With r²SCAN+SOC, we obtain for the (0001) surface of ZrCu3 (P63/mmc) (10.4 Å film) a density of states within about 0.2 eV of the Fermi level of 0.727 states/eV per atom.
Calculations on a (101) slab of ZrNi2Ge3 (#139) (7.7 Å thick layer) with DFT-LDA (remark: doubtful: it includes the strain energy of another functional's geometry) yield a surface energy of 1.9 J/m².
With r²SCAN, we obtain for a neutral S vacancy (6-fold site) in SrCuBiS3 (Cmcm) (36-atom cell) a calculated widest gap near the Fermi level of 0.943 eV and a calculated gap between filled and empty levels of 0.943 eV.
With GGA-PBEsol, we obtain for MgZnS2 (P3m1) a volume of 21 Å³ per atom.
Calculations on Ni_Zn (4-fold site) in CaZn3Al (#107) (1 in every 15 substituted) with HSE yield a density of states within about 0.4 eV of the Fermi level of 0.354 states/eV per atom.
With SevenNet-l3i5 (machine-learned potential), we obtain for CoNiCu2 (P-6m2) an elastic constant C44 of 44.80 GPa and a Poisson's ratio (Hill average) of 0.356.
With vdW-DF2, we obtain for a (11-20) slab of AcCuF6 (#166) (10.7 Å thick layer) an electron affinity of 8.4 eV.
With HSE, we obtain for Se_Te in BaLaTe2 (#166) (1 in every 14 substituted) (remark: doubtful) a density of states within about 0.4 eV of the Fermi level of 0.383 states/eV per atom.